* copper (Cu) (space group Fm3̄m), Au solute substituting for Cu at the edge dislocation with Burgers vector 1/2⟨110⟩, Burgers vector b = 1/2⟨110⟩, ξ = ⟨112⟩, glide on (111), linear defect density of 1 per 8.7 Å: PBEsol shortest interatomic distance to Au at the core 2.53 Å, Löwdin atomic charge of Au at the dislocation core 0.13 e, distance of the lowest-energy site from the dislocation core centre 4.3 Å, excess Voronoi volume of the lowest-energy site, evaluated in the undecorated dislocation core 5.9 %
* dried a-SiO₂ with strained, exposed Si atoms and 1.4 free OH groups per nm², C atom (bonded to 2 N, and to Si of the surface) of intact adsorbed 1,3-dimethylimidazol-2-ylidene, surface concentration Γ = 0.69 nm⁻²: PBEsol ΔSCF on r2SCAN+rVV10 geometries (remark: not checked against measurements; one small patch, and a learned potential made the glass; the surface is metastable, as it has a lower form) core-level C 1s binding-energy shift (relative to C bonded to 2 N in gaseous IMe) 2.23 eV
* clean NiSi(010) slab (Miller indices referred to the Pnma cell with b shortest), Si atom (bonded to 4 Cl, and to Si of the surface) of intact adsorbed SiCl4, surface concentration Γ = 0.89 nm⁻²: PBEsol ΔSCF on r2SCAN+rVV10 geometries (remark: its lab check passed, but had no case like this; the thin slab distorts; the surface is metastable, as it has a lower form; at best metastable, as a reacted form is lower) Si 2p3/2 binding energy (referenced to the Fermi level, calibrated to one measured line) 101.85 eV, Si 2p3/2 binding energy shift relative to the substrate peak 2.09 eV
* costibite CoSbS (space group Pmn21), r2SCAN structure, axes a < b < c: r2SCAN (remark: its Fermi surface is small, so slight doping could change this greatly; it has a gap, or nearly one, in some functional, so may be no metal) G/A (ballistic) across (111) 0.0147 ×10¹⁵ S/m²